rev-vdW-DF2 run on WZrSb₂Cl₂ (#187), substitutional selenium on the chlorine site (Se_Cl), dopant: Se, 12.5% (remark: doubtful: the cells may differ in a second way, such as a distortion that only some of them made, so their differences needn't come from the stated change) finished: near-Fermi-level density of states (DOS, window half-width ≈ 0.4 eV) = 0.464 states/eV per atom
PBE+D3(BJ) run on WVS₄ (#187), substitutional iodine on the sulfur site (I_S) (next to 3 W), 1 out of 16 finished: near-Fermi-level density of states (DOS, window half-width ≈ 0.4 eV) = 0.329 states/eV per atom, spin polarization near the Fermi level = -13.09 %, total spin magnetic moment of the cell = 1.161 μB, maximum site-projected spin moment = 0.305 μB
r2SCAN meta-GGA run on GeTeSe, 2D sheet finished: near-Fermi-level density of states (DOS, window half-width ≈ 0.4 eV) = 0.351 states/eV per atom
r²SCAN+D3(BJ)-ATM run on anatase iridium oxide finished: near-Fermi-level density of states (DOS, window half-width ≈ 0.4 eV) = 0.511 states/eV per atom
DFT-LDA run on ZrTe₂ (zirconium ditelluride) (#164), -0.75% biaxial strain in the (0001) plane finished: near-Fermi-level density of states (DOS, window half-width ≈ 0.4 eV) = 0.345 states/eV per atom
DFT (PBE) run on Ta₂Nb₂V₂C₅N (#6) finished: near-Fermi-level density of states (DOS, window half-width ≈ 0.4 eV) = 0.471 states/eV per atom
DFT (PBE) run on NbWSSe₃ (#156), substitutional iodine on the sulfur site (I_S), 1 out of 4 finished: near-Fermi-level density of states (DOS, window half-width ≈ 0.4 eV) = 0.356 states/eV per atom
DFT (PBEsol) run on C14 TaMn₂ finished: near-Fermi-level density of states (DOS, window half-width ≈ 0.4 eV) = 1.414 states/eV per atom
WC run on NaFeAs (sodium iron arsenide) (#129), substitutional hafnium on the sodium site (Hf_Na), 1 out of 8 finished: near-Fermi-level density of states (DOS, window half-width ≈ 0.4 eV) = 0.686 states/eV per atom, total spin magnetic moment of the cell = 0.000 μB, maximum site-projected spin moment = 2.173 μB
DFT-LDA run on ordered Ta₀.₅Nb₀.₅As₀.₅P₀.₅ (#44), substitutional titanium on the niobium site (Ti_Nb), dopant: Ti, 20% finished: near-Fermi-level density of states (DOS, window half-width ≈ 0.4 eV) = 0.294 states/eV per atom
DFT (PBEsol) run on MnFeCo₆Pt₂Ni₆ (#121) finished: near-Fermi-level density of states (DOS, window half-width ≈ 0.4 eV) = 1.195 states/eV per atom, spin polarization near the Fermi level = -41.76 %, maximum site-projected spin moment = 2.738 μB, formation energy referenced to the P4̄m2 phases of FeCo₃PtNi₃ and MnCo₃PtNi₃ = 0.449 meV atom⁻¹
r2SCAN meta-GGA run on Ta₃CN₂ (#155), neutral carbon vacancy (V_C), 24-atom supercell finished: near-Fermi-level density of states (DOS, window half-width ≈ 0.4 eV) = 0.343 states/eV per atom
DFT (PBEsol) run on ordered Na₀.₅Li₀.₅MnS₂ (#25) (remark: not the ground state; doubtful) finished: near-Fermi-level density of states (DOS, window half-width ≈ 0.4 eV) = 0.447 states/eV per atom, spin polarization near the Fermi level = 5.53 %
r²SCAN+rVV10 run on TaMoS₄ (#187) finished: near-Fermi-level density of states (DOS, window half-width ≈ 0.4 eV) = 0.320 states/eV per atom
DFT (PBE) run on RuIr (#187) finished: near-Fermi-level density of states (DOS, window half-width ≈ 0.4 eV) = 0.929 states/eV per atom
DFT-LDA run on HfSTe (#156), substitutional iodine on the sulfur site (I_S), 1 out of 9 (remark: doubtful) finished: near-Fermi-level density of states (DOS, window half-width ≈ 0.4 eV) = 0.240 states/eV per atom
DFT (PBE) run on Hf4C3N (R-3m), Zr substituting for Hf (next to 6 C), under -0.5% of biaxial strain in the (0001) plane ({111} on the underlying cubic axes), 6.25% Zr finished: near-Fermi-level density of states (DOS, window half-width ≈ 0.4 eV) = 0.155 states/eV per atom
DFT-LDA run on 4Hc-tantalum diselenide, substitutional antimony on the selenium site (Sb_Se) (site 2 of 4), 1 out of 24 finished: near-Fermi-level density of states (DOS, window half-width ≈ 0.4 eV) = 0.670 states/eV per atom
RPBE run on ordered Hf₀.₅Zr₀.₅W₀.₅Mo₁.₅ (#160) finished: near-Fermi-level density of states (DOS, window half-width ≈ 0.4 eV) = 0.551 states/eV per atom
DFT-LDA run on Mo₃VS₂Te₆ (#25) (remark: doubtful: the average over energy may be far from the value at the Fermi level itself, and can even change the other way) finished: near-Fermi-level density of states (DOS, window half-width ≈ 0.4 eV) = 0.342 states/eV per atom
DFT (PBE) run on IrCoAl₂ (#123) finished: near-Fermi-level density of states (DOS, window half-width ≈ 0.4 eV) = 0.318 states/eV per atom, spin polarization near the Fermi level = 15.31 %, maximum site-projected spin moment = 0.270 μB
DFT (PBEsol) run on Ta₂NbCN₂ (#38) finished: near-Fermi-level density of states (DOS, window half-width ≈ 0.4 eV) = 0.236 states/eV per atom
DFT-LDA run on Au₂AgSn (#187), substitutional bismuth on the tin site (Bi_Sn), 1 out of 8 finished: near-Fermi-level density of states (DOS, window half-width ≈ 0.4 eV) = 0.457 states/eV per atom
WC run on Hf₂ZrN₂ (#166) finished: near-Fermi-level density of states (DOS, window half-width ≈ 0.4 eV) = 0.422 states/eV per atom